First-principles data

1. rhombohedral Nb2CO2 (R-3m, no. 166): vdW-DF-cx (remark: doubtful: it includes the strain energy of another functional's geometry) enthalpy of formation -1.86 eV per atom
2. cubic PbTi3 (Pm-3m, no. 221): RPA@r²SCAN enthalpy of formation -0.09 eV per atom
3. orthorhombic AlMg2 (Cmcm, no. 63): revTPSS enthalpy of formation 0.04 eV per atom
4. rhombohedral AsSb2S4 (R-3m, no. 166): r²SCAN+rVV10 enthalpy of formation -0.14 eV per atom
5. orthorhombic CoLi4N2 (Immm, no. 71): PET-OMat-S (machine-learned potential) enthalpy of formation -0.33 eV per atom
6. Ti3PtS6Se2 (P3m1): r²SCAN+D3(BJ) enthalpy of formation -1.25 eV per atom
7. Lu3O (P63/mcm): DFT (PBEsol) enthalpy of formation -1.42 eV per atom
8. Ge3Sn2Se2Te3 (C2/m): PET-OMat-S (machine-learned potential) enthalpy of formation -0.19 eV per atom
9. monoclinic Zr2HfBa3Sb6 (C2/m, no. 12): r2SCAN meta-GGA enthalpy of formation -0.99 eV per atom
10. cubic SnCuPtSc (F-43m, no. 216): r2SCAN meta-GGA enthalpy of formation -0.71 eV per atom
11. rhombohedral Zn4Hg3Te7 (R3m, no. 160), R3m ordering, 29% unlike pairs: r2SCAN meta-GGA enthalpy of formation -0.38 eV per atom
12. orthorhombic ordered PbSe0.625S0.125Te0.25 (F222, no. 22): DFT (PBEsol) enthalpy of formation -0.47 eV per atom